Computed values

optB88-vdW gives the (100) surface of YFe2Ge2 [I4/mmm] (5.9 Å film) a magnetic moment per atom of 0.71 Bohr magnetons per atom.

WC gives CaCs2ICl3 [No. 71] (remark: doubtful) a reciprocal of the direction-averaged inverse hole effective mass of 1.691 m₀.

SOGGA11 predicts that an Au-for-Sn substitution (AuSn) in intermetallic Ti3Sn [No. 221] (substitution level 1/8) (remark: doubtful: it includes the strain energy of another functional's geometry) has a ΔE_sub of 0.06 eV.

DFT (LDA) gives an In-for-Pt substitution (In_Pt) in vanadium platinum selenide (VPt2Se6) [No. 162] (25% In doping) a DOS within ~0.4 eV of EF of 0.559 states/eV per atom, a DOS spin polarization near EF of 45.56 %, a cell spin magnetic moment of 2.189 μ_B and a maximum spin magnetic moment on a single atom of 1.513 μ_B.

optB88-vdW predicts that a neutral Ca-on-Al antisite defect (CaAl) (next to 10 Al) in intermetallic CaRhAl11 [No. 2] (26-atom cell, chemical potentials of the pure elements) (remark: doubtful: it includes the strain energy of another functional's geometry) has a defect formation enthalpy ΔHf of 1.13 eV.

DFT-PBEsol predicts that cadmium mercury telluride (CdHg4Te5) [No. 82] has a calculated highest occupied to lowest unoccupied eigenvalue gap of 0.000 eV.

WC predicts that lanthanum copper aluminum silicide (LaCuAlSi2) [No. 119] has a DOS within ~0.2 eV of EF of 0.423 states/eV per atom.

DFT-r2SCAN gives Cu2InTl3Cl4Br4 [No. 38] a DOS within ~0.4 eV of EF of 0.396 states/eV per atom.

DFT-HSE06 predicts that a Co-for-Al substitution (CoAl) in 2H delafossite copper aluminum oxide (substitution level 1/8) has a lattice parameter a of 2.852 Å, a c lattice constant of 11.28 Å, a mean dopant–neighbour distance over the 6 closest atoms of 1.916 Å and a volumetric strain based on volume per atom of -0.228 %.

DFT-r2SCAN predicts that a Nb-for-vanadium substitution (Nb_V) (site 1 of 9) in vanadium telluride (V9Te8) [No. 1] (substitution level 1/18) has a lattice parameter a of 7.144 Å, a lattice parameter b of 7.238 Å, a c lattice constant of 7.565 Å, a mean dopant–neighbour distance over the 8 closest atoms of 2.784 Å and a volumetric strain based on volume per atom of 0.705 %.

N12 gives a (010) slab of Sc2SbBi [No. 57] (10.8 Å thick film) a DOS within ~0.2 eV of EF of 0.259 states/eV per atom.

DFT-PBEsol gives a (100) slab of intermetallic TiFe2Al5 [No. 139] (5.9 Å thick film) a work function Φ of 4.46 eV.

HISS gives intermetallic Sr2NiPt5Ga8 [No. 139] (near configuration) (remark: doubtful: it includes the strain energy of another functional's geometry) a defect–defect interaction energy (negative if attractive) of 0.148 eV.

DFT-HSE06 predicts that an Au-for-Cu substitution (AuCu) in barium copper oxide (BaCu2O2) [No. 141] (substitution level 1/12) has a lattice parameter a of 5.780 Å, a c lattice constant of 10.08 Å, a mean dopant–neighbour distance over the 2 closest atoms of 2.020 Å and a volumetric strain based on volume per atom of 1.237 %.

PBE0 gives Cs5KBi2 [P-6m2] a calculated widest DOS gap near the Fermi level EF of 0.860 eV and a calculated highest occupied to lowest unoccupied eigenvalue gap of 0.860 eV.

r2SCAN+SOC predicts that a neutral Ge vacancy (site 2 of 3) in IrGe2 [C2/m] (36-atom cell) (remark: doubtful) has a DOS within ~0.4 eV of EF of 0.366 states/eV per atom.

DFT-PBEsol gives a (11-20) slab of sodium thulium sulfide (NaTmS2) [No. 166] (3.9 Å thick film) a work function Φ of 5.15 eV.

SOGGA11 gives CrCu2SiSe4 [No. 42] a magnetic moment per atom of 0.50 Bohr magnetons per atom.

DFT-PBEsol predicts that the (100) surface of Na2Tl3Br5 [C2/m] (12.7 Å film) has an E_vac − E_CBM of 3.06 eV.

PET-OMat-S (machine-learned potential) predicts that a (100) slab of vanadium platinum nitride (V3PtN) [No. 12] (13.2 Å thick film) has a surface energy of 2.54 J m⁻².

r2SCAN+SOC predicts that a neutral native Cu interstitial (Cu_i) in intermetallic SrMgCu2 [No. 194] (32-atom simulation cell) has a DOS within ~0.4 eV of EF of 0.447 states/eV per atom.

DFT-PBEsol predicts that calcium magnesium sulfide (Ca2MgS3) [No. 164] has a formation enthalpy of -1.96 eV per atom.

r2SCAN+SOC predicts that a neutral Pt vacancy (VPt) in intermetallic La8RuIrPt2 [No. 10] (24-atom simulation cell) has a DOS within ~0.4 eV of EF of 1.060 states/eV per atom.

DFT-HSE06 gives a Mn-for-Sn substitution (MnSn) (site 2 of 6) in tin germanide (Sn3Ge4) [No. 1] (substitution level 1/12) a DOS within ~0.4 eV of EF of 0.132 states/eV per atom, a DOS spin polarization near EF of 19.70 %, a cell spin magnetic moment of 3.948 μ_B and a maximum spin magnetic moment on a single atom of 4.306 μ_B.

N12-SX gives a (100) slab of Cu2AgPSe4 [No. 121] (5.7 Å thick film) a calculated Eg^dir of 2.450 eV.

DFT-r2SCAN gives a slab model of the (100) surface of Sc3SiN (≈9-Å-thick layer, indices in the ordered crystal's lattice basis) a work function Φ of 2.58 eV.

DFT-r2SCAN gives P substituting for Ge in Ni2GeO4 [Fd-3m] (1 in 8) a lattice parameter a of 8.211 Å, a mean dopant–neighbour distance over the 4 closest atoms of 1.560 Å and a volumetric strain based on volume per atom of -0.390 %.

rVV10 gives Bi substituting for Mo in MoO3-II [P21/m] (12.5% Bi) (remark: doubtful) a calculated widest DOS gap near the Fermi level EF of 0.720 eV. As measured, undoped MoO3 (Pnma) has a band gap of 2.9 eV.

DFT-PBEsol predicts that Ta4NbPt [Amm2] has a DOS within ~0.4 eV of EF of 0.804 states/eV per atom.

MACE-MPA-0 (machine-learned potential) gives LaCo2SiN [Cmcm] a cell volume per atom of 13.7 Å³/atom.

DFT-PBEsol predicts that calcium magnesium selenide (Ca5MgSe6) [No. 189] has a conduction-band effective mass of 0.29 m₀.

GAM predicts that ScVO4 (scandium vanadate) [No. 63] (remark: doubtful) has a reciprocal of the direction-averaged inverse hole effective mass of 5.316 m₀.